DFT results

Pt2Si in I4/mmm, structure optimized with r2SCAN by PBEsol + Boltzmann transport with a constant mean free path (remark: the same calculation in r2SCAN missed its lab check; the mean Hall coefficient's sign depends on the scattering that is assumed; so anisotropic that a polycrystal's value can lie far from the mean) => normal Hall coefficient at 295 K (low field along a, negative for n-type conduction) -0.295 ×10⁻¹⁰ m³/C, ordinary Hall resistivity per unit field ρ_H/B at 295 K for weak B along c (negative for electron-like conduction) 0.767 ×10⁻¹⁰ m³/C, ordinary Hall effect (OHE) coefficient averaged over orientations at 295 K (weak field, negative for electrons) 0.059 ×10⁻¹⁰ m³/C
La3Sn4 in Cmcm, crystal structure from r²SCAN, cell edges a, b, c in order of increasing length by PBEsol + Boltzmann transport with a constant mean free path (remark: the same calculation in r2SCAN missed its lab check) => normal Hall coefficient at 295 K (low field along a, negative for n-type conduction) 2.74 ×10⁻¹⁰ m³/C, ordinary R_H (B ∥ b, B → 0, 295 K) 15.0 ×10⁻¹⁰ m³/C, ordinary Hall resistivity per unit field ρ_H/B at 295 K for weak B along c (negative for electron-like conduction) 11.0 ×10⁻¹⁰ m³/C, ordinary Hall effect (OHE) coefficient averaged over orientations at 295 K (weak field, negative for electrons) 9.58 ×10⁻¹⁰ m³/C
ScAuGe in P63mc, r2SCAN structure by r2SCAN + spin-orbit coupling + Boltzmann transport with a constant relaxation time (remark: the same calculation in r2SCAN missed its lab check on Hall coefficients for a constant mean free path; its Fermi surface is small, so slight doping could change this greatly; a component's sign depends on the scattering that is assumed) => normal Hall coefficient at 295 K (low field along a, negative for n-type conduction) 202 ×10⁻¹⁰ m³/C, ordinary Hall resistivity per unit field ρ_H/B at 295 K for weak B along c (negative for electron-like conduction) 320 ×10⁻¹⁰ m³/C, ordinary Hall effect (OHE) coefficient averaged over orientations at 295 K (weak field, negative for electrons) 241 ×10⁻¹⁰ m³/C
LiIn in Fd-3m, r2SCAN structure by PBEsol + Boltzmann transport with a constant mean free path (remark: the same calculation in r2SCAN missed its lab check; the lattice has imaginary phonons at 295 K in one or more functionals; the mean Hall coefficient's sign depends on the scattering that is assumed) => low-field ordinary Hall constant at 295 K (positive if hole-like) -6.41 ×10⁻¹⁰ m³/C
LaPd2Al2 in P4/nmm, structure optimized with r2SCAN by r2SCAN + Boltzmann transport with a constant relaxation time (remark: this method missed its lab check on Hall coefficients for a constant mean free path; the mean Hall coefficient's sign depends on the scattering that is assumed; so anisotropic that a polycrystal's value can lie far from the mean) => normal Hall coefficient at 295 K (low field along a, negative for n-type conduction) 0.594 ×10⁻¹⁰ m³/C, ordinary Hall resistivity per unit field ρ_H/B at 295 K for weak B along c (negative for electron-like conduction) 1.72 ×10⁻¹⁰ m³/C, ordinary Hall effect (OHE) coefficient averaged over orientations at 295 K (weak field, negative for electrons) 0.970 ×10⁻¹⁰ m³/C
Rh2Ge in Pnma, r2SCAN structure, axes b < a < c by r2SCAN + Boltzmann transport with a constant mean free path (remark: this method missed its lab check; the bands' parts of the mean Hall coefficient nearly cancel, so unequal scattering could change even its sign) => normal Hall coefficient at 295 K (low field along a, negative for n-type conduction) 1.81 ×10⁻¹⁰ m³/C, ordinary R_H (B ∥ b, B → 0, 295 K) -1.39 ×10⁻¹⁰ m³/C, ordinary Hall resistivity per unit field ρ_H/B at 295 K for weak B along c (negative for electron-like conduction) -4.07 ×10⁻¹⁰ m³/C, ordinary Hall effect (OHE) coefficient averaged over orientations at 295 K (weak field, negative for electrons) -1.22 ×10⁻¹⁰ m³/C
SrRh2Ge2 in I4/mmm, structure optimized with r2SCAN by r2SCAN + spin-orbit coupling + Boltzmann transport with a constant relaxation time (remark: the same calculation in r2SCAN missed its lab check on Hall coefficients for a constant mean free path; the mean Hall coefficient's sign depends on the scattering that is assumed) => normal Hall coefficient at 295 K (low field along a, negative for n-type conduction) 4.97 ×10⁻¹⁰ m³/C, ordinary Hall resistivity per unit field ρ_H/B at 295 K for weak B along c (negative for electron-like conduction) -4.37 ×10⁻¹⁰ m³/C, ordinary Hall effect (OHE) coefficient averaged over orientations at 295 K (weak field, negative for electrons) 1.86 ×10⁻¹⁰ m³/C
Chevrel-phase YMo6Se8, structure optimized with r2SCAN by r2SCAN + spin-orbit coupling + Boltzmann transport with a constant mean free path (remark: the same calculation in r2SCAN missed its lab check; the mean Hall coefficient's sign depends on the scattering that is assumed; so anisotropic that a polycrystal's value can lie far from the mean) => normal Hall coefficient at 295 K (low field along a, negative for n-type conduction) 9.54 ×10⁻¹⁰ m³/C, ordinary Hall resistivity per unit field ρ_H/B at 295 K for weak B along c (negative for electron-like conduction) -18.0 ×10⁻¹⁰ m³/C, ordinary Hall effect (OHE) coefficient averaged over orientations at 295 K (weak field, negative for electrons) 0.374 ×10⁻¹⁰ m³/C